{"compound": "HfS2", "space_group": "P-3m1", "system": "1T polytype, in shear on (0001) along [1-100], other stresses relaxed", "method": "r²SCAN+rVV10", "remark": "not checked against measurements; the indices depend on the axes' setting, which may be turned 180° about c from the usual one", "engineering shear strain γm corresponding to the stress maximum [%]": 8.7}
{"compound": "the reaction Al(C2H5)3* → Al(C2H5)2* + C2H5* on Al-terminated γ-TiAl(110) precovered with 6.6 C2H5 per nm²", "system": "1.37 nm² cell", "method": "harmonic transition-state theory on rev-vdW-DF2", "remark": "this method missed its lab check on clean surfaces' barriers; the barrier may be too high, as the path starts above the reactants' lowest state; the saddle has no imaginary mode on a rigid slab; the surface itself rearranges; the layer rearranges into a higher form than its reference, and a lower one may exist; may include a further rebuilding of the surface; may be too fast, as any rise to the separated fragments isn't counted", "log10 of the reactive uptake coefficient at 300 °C, excluding site blocking by the layer": -31.0}
{"compound": "aqueous-phase Si–Cl bond breaking induced by the HF2⁻ ion in Si(SiH3)3–Cl (model cluster for halogen-etched silicon)", "system": "1 M etchant, no further explicit water, associative path", "method": "PBE0-D3(BJ)/SMD//B3LYP-D4", "remark": "this method missed its lab check; the change with temperature is unreliable; rough, as its top isn't a saddle; with so few waters the barrier may be far off", "log10 of the per-bond transition state theory rate in s⁻¹ at 80 °C in 1 M etchant": 7.1}
{"compound": "rutile germanium dioxide", "system": "Ge monovacancy, spin-polarized, total moment 2 μB at charge state -2 and 1 μB at charge state -3", "method": "DFT-r2SCAN", "remark": "this method missed its lab check", "E(2−/3−) - E_VBM [eV]": 0.87, "E_CBM - E(2−/3−) [eV]": 1.63}
{"compound": "the reaction Co(Me-amd)2(g) + 7/4 SiH(CH3)3(g) → Co(s) + 7/4 Si(CH3)3(N(C(CH3)(NCH3))(CH3))(g) + 1/4 N2(g) + CH4(g)", "system": "Me-amd: N,N'-dimethylacetamidinate", "method": "ωB97M-V with measured sublimation enthalpies", "remark": "this method missed its lab check", "change in enthalpy on reaction, ΔH, at 298 K [eV]": -2.96}
{"compound": "ABC-type HfI4/SiHCl3/H2 thermal ALD process for HfSi on Si-terminated HfSi(210) (axes b < c < a)", "system": "doses: 10 Pa for 2 s then 100 Pa for 10 s then 100 Pa for 10 s, with 5 s purges", "method": "a mean-field microkinetic model on optB88-vdW//rev-vdW-DF2 (worse than guessing on published processes)", "remark": "this model missed its lab check; some by-products' volatility is assumed; no growth of HfSi, with solid HfCl3 favoured; that may be false, as this functional puts deposition too far uphill", "net Hf atom uptake per ALD cycle at 100 °C [atoms/nm²]": 0.00, "net Si atom uptake per ALD cycle at 100 °C [atoms/nm²]": 0.00}
{"compound": "amorphous HfO2 on monolayer WSe2", "system": "O atom (bonded to 3 Hf at 2.08 to 2.21 Å; 3.9 Å from the defect's centre; 2.8 Å into the amorphous HfO2 from the interface) at an O vacancy (charge 0; 1.5 Å into the amorphous HfO2 from the interface) in a stack", "method": "r²SCAN ΔSCF on HSE06+D3(BJ) geometries", "remark": "atoms' shifts narrowly missed their lab check; one small model of the interface", "O 1s binding energy shift relative to the average inside the defect-free amorphous HfO2 [eV]": -0.65}
{"compound": "glassy Ga2O3", "system": "O atom (bonded to 3 Ga; 2.66 Å from the defect) at an O vacancy holding one H (charge -1; as H on metal; the missing O was bonded to 3 Ga; nearest metals Ga at 1.9 Å, Ga at 2.0 Å, Ga at 2.2 Å, Ga at 3.0 Å and Ga at 3.2 Å)", "method": "DFT-r2SCAN", "remark": "not checked against measurements; a learned potential made the glass; metals trap two of the electrons; without the cell's charged background, about 0.2 eV higher per unit of positive charge; with the core hole its sign may differ", "O 1s binding energy shift in the initial-state approximation, relative to the O mean in the pristine film [eV]": -0.01, "initial-state contribution to the O 1s binding energy shift, referenced to the same atom with no defect present [eV]": 0.03}